First-principles data

| Crystal | Case | Method | Remark | Sm solution energy with bixbyite Sm₂O₃ as source and monoclinic HfO₂ as sink [eV per Sm] | E_vac offset change vs. undoped film (dopant-side face − far face) [eV] |
|---|---|---|---|---|---|
| a free-standing (100) film of 6 cation layers cut from polar orthorhombic (Pca21) HfO2 | polar axis c, 1×2 cell, bare, doped with 2 Sm for Hf and 1 O vacancy per 51 Å² cell, dopants in the second cation layer | r2SCAN+rVV10 | not checked against measurements | 0.600 | -0.66 |